DFT results

| compound | case | theory | remark | result |
|---|---|---|---|---|
| the gas-phase reaction YCp2Cl → YCp2 + Cl | - | PBE0-D3(BJ) | not checked against measurements | bond dissociation enthalpy at 298 K 530.0 kJ/mol; reaction entropy at 298 K and 1 bar 125 J/(mol K) |
| gas-phase reaction Ti(C5Me5)Et3 → Ti(C5Me5)Et2 + Et | - | ωB97M(2)//PBE0-D3(BJ) | - | bond dissociation enthalpy at 298 K 217.6 kJ/mol |
| gas-phase reaction SiCl2(PMe3) → SiCl2 + PMe3 | - | ωB97M(2)//PBE0-D3(BJ) | not checked against measurements | bond dissociation enthalpy at 298 K 102.0 kJ/mol |
| gas-phase reaction SiMe2Cl2 → SiMe2Cl + Cl | - | r2SCAN-D4//PBE0-D3(BJ) | - | bond dissociation enthalpy at 298 K 469.6 kJ/mol |
| gas-phase reaction Mo(PF3)3 → Mo(PF3)2 + PF3 | - | ωB97M-V//PBE0-D3(BJ) | this method missed its lab check; a ground state's spin is unsure | bond dissociation enthalpy at 298 K 243.4 kJ/mol; Gibbs energy of reaction at 298 K and 1 bar 181 kJ/mol; Gibbs energy of reaction at 500 K and 1 bar 136 kJ/mol; Gibbs energy of reaction at 700 K and 1 bar 92 kJ/mol |
| gas-phase reaction SnCl3(NSi2H6) → SnCl3 + NSi2H6 | NSi2H6: disilylamido | r2SCAN-D4//PBE0-D3(BJ) | not checked against measurements | bond dissociation enthalpy at 298 K 292.6 kJ/mol |
| gas-phase reaction Sr(dmp)2 → Sr(dmp) + dmp | dmp: 3-dimethylaminopropyl | r2SCAN-D4//PBE0-D3(BJ) | not checked against measurements | bond dissociation enthalpy at 298 K 220.9 kJ/mol |
| gas-phase reaction Co(SiCl3)(CO)4 → Co(SiCl3)(CO)3 + CO | - | ωB97M(2)//PBE0-D3(BJ) | this method missed its lab check; a ground state's spin is unsure | bond dissociation enthalpy at 298 K 183.0 kJ/mol |
| gas-phase reaction TaCl2(NMe2)3 → TaCl(NMe2)3 + Cl | - | r2SCAN-D4//PBE0-D3(BJ) | - | bond dissociation enthalpy at 298 K 415.2 kJ/mol |
| the gas-phase reaction LaCl2(NCO) → LaCl2 + NCO | - | ωB97M-V//PBE0-D3(BJ) | not checked against measurements | bond dissociation enthalpy at 298 K 515.4 kJ/mol; Gibbs energy of reaction at 298 K and 1 bar 472 kJ/mol; Gibbs energy of reaction at 500 K and 1 bar 440 kJ/mol; Gibbs energy of reaction at 700 K and 1 bar 407 kJ/mol |
| gas-phase reaction GeCl3(NEtMe) → GeCl3 + NEtMe | - | ωB97M(2)//PBE0-D3(BJ) | not checked against measurements | bond dissociation enthalpy at 298 K 312.9 kJ/mol |
| gas-phase reaction BCl2(acac) → BCl(acac) + Cl | acac: acetylacetonato | ωB97M-V//PBE0-D3(BJ) | not checked against measurements | bond dissociation enthalpy at 298 K 328.8 kJ/mol; Gibbs energy of reaction at 298 K and 1 bar 289 kJ/mol; Gibbs energy of reaction at 500 K and 1 bar 260 kJ/mol; Gibbs energy of reaction at 700 K and 1 bar 231 kJ/mol |
| gas-phase reaction GeMe3(hmds) → GeMe3 + hmds | hmds: bis(trimethylsilyl)amido | ωB97M-V//PBE0-D3(BJ) | not checked against measurements | bond dissociation enthalpy at 298 K 381.8 kJ/mol; Gibbs energy of reaction at 298 K and 1 bar 314 kJ/mol; Gibbs energy of reaction at 500 K and 1 bar 268 kJ/mol; Gibbs energy of reaction at 700 K and 1 bar 223 kJ/mol |
| the gas-phase reaction WO(NH2)4 → WO(NH2)3 + NH2 | - | CCSD(T)//PBE0-D3(BJ) | not checked against measurements | bond dissociation enthalpy at 298 K 292.6 kJ/mol |
| gas-phase reaction TaF4Br → TaF3Br + F | - | r2SCAN-D4//PBE0-D3(BJ) | - | bond dissociation enthalpy at 298 K 575.4 kJ/mol |
| gas-phase reaction W(C6H6)(CO)3 → W(C6H6)(CO)2 + CO | - | PBE0-D3(BJ) | this method missed its lab check; a ground state's spin is unsure | bond dissociation enthalpy at 298 K 267.8 kJ/mol; reaction entropy at 298 K and 1 bar 158 J/(mol K) |
| gas-phase reaction TiF4(SMe2) → TiF4 + Me2S | - | ωB97M(2)//PBE0-D3(BJ) | not checked against measurements | bond dissociation enthalpy at 298 K 51.8 kJ/mol |
| gas-phase reaction MoCl5Br → MoCl5 + Br | - | r2SCAN-D4//PBE0-D3(BJ) | - | bond dissociation enthalpy at 298 K 106.5 kJ/mol |
| gas-phase reaction WCl5(NEtMe) → WCl5 + NEtMe | - | r2SCAN-D4//PBE0-D3(BJ) | not checked against measurements; spin-orbit coupling is treated only roughly | bond dissociation enthalpy at 298 K 210.5 kJ/mol |
| gas-phase reaction Ru(EtCp)Me(CO)2 → RuMe(CO)2 + EtCp | - | CCSD(T)//PBE0-D3(BJ) | not checked against measurements | bond dissociation enthalpy at 298 K 446.6 kJ/mol |
| gas-phase reaction NbBr5 → NbBr4 + Br | - | PBE0-D3(BJ) | not checked against measurements | bond dissociation enthalpy at 298 K 210.6 kJ/mol; reaction entropy at 298 K and 1 bar 145 J/(mol K) |
| the gas-phase reaction Ta(NtBu)Me3 → Ta(NtBu)Me2 + Me | - | CCSD(T)//PBE0-D3(BJ) | - | bond dissociation enthalpy at 298 K 336.9 kJ/mol |
| gas-phase reaction Zn(NMe2)(OH) → Zn(NMe2) + OH | - | CCSD(T)//PBE0-D3(BJ) | not checked against measurements | bond dissociation enthalpy at 298 K 429.1 kJ/mol |
| gas-phase reaction PtMe2(tmeda) → PtMe2 + tmeda | tmeda: tetramethylethylenediamine | ωB97M-V//PBE0-D3(BJ) | not checked against measurements | bond dissociation enthalpy at 298 K 218.6 kJ/mol; Gibbs energy of reaction at 298 K and 1 bar 156 kJ/mol; Gibbs energy of reaction at 500 K and 1 bar 114 kJ/mol; Gibbs energy of reaction at 700 K and 1 bar 73 kJ/mol |
| gas-phase reaction Te(OtBu)2 → Te(OtBu) + OtBu | - | ωB97M-V//PBE0-D3(BJ) | not checked against measurements | bond dissociation enthalpy at 298 K 239.1 kJ/mol; Gibbs energy of reaction at 298 K and 1 bar 180 kJ/mol; Gibbs energy of reaction at 500 K and 1 bar 138 kJ/mol; Gibbs energy of reaction at 700 K and 1 bar 96 kJ/mol |
| gas-phase reaction Nb(CF3)Cl4 → NbCl4 + CF3 | - | r2SCAN-D4//PBE0-D3(BJ) | not checked against measurements | bond dissociation enthalpy at 298 K 146.7 kJ/mol |
| gas-phase reaction MoHF5 → MoF5 + H | - | ωB97M-V//PBE0-D3(BJ) | not checked against measurements | bond dissociation enthalpy at 298 K 111.8 kJ/mol; Gibbs energy of reaction at 298 K and 1 bar 74 kJ/mol; Gibbs energy of reaction at 500 K and 1 bar 49 kJ/mol; Gibbs energy of reaction at 700 K and 1 bar 23 kJ/mol |
| the gas-phase reaction SnMe3(NC4H8) → SnMe3 + NC4H8 | NC4H8: pyrrolidino | CCSD(T)//PBE0-D3(BJ) | not checked against measurements | bond dissociation enthalpy at 298 K 270.6 kJ/mol |
| gas-phase reaction Hf(NMe2)2 → Hf(NMe2) + NMe2 | - | ωB97M-V//PBE0-D3(BJ) | not checked against measurements | bond dissociation enthalpy at 298 K 382.4 kJ/mol; Gibbs energy of reaction at 298 K and 1 bar 327 kJ/mol; Gibbs energy of reaction at 500 K and 1 bar 288 kJ/mol; Gibbs energy of reaction at 700 K and 1 bar 250 kJ/mol |
| the gas-phase reaction AlH2(SH) → AlH2 + SH | - | ωB97M-V//PBE0-D3(BJ) | not checked against measurements | bond dissociation enthalpy at 298 K 412.2 kJ/mol; Gibbs energy of reaction at 298 K and 1 bar 370 kJ/mol; Gibbs energy of reaction at 500 K and 1 bar 342 kJ/mol; Gibbs energy of reaction at 700 K and 1 bar 313 kJ/mol |
| gas-phase reaction SMe2 → SMe + Me | - | ωB97M(2)//PBE0-D3(BJ) | not checked against measurements | bond dissociation enthalpy at 298 K 308.9 kJ/mol |
| gas-phase reaction Si(NMe2)3(dmae) → Si(NMe2)3 + dmae | dmae: 2-dimethylaminoethoxo | r2SCAN-D4//PBE0-D3(BJ) | not checked against measurements | bond dissociation enthalpy at 298 K 442.8 kJ/mol |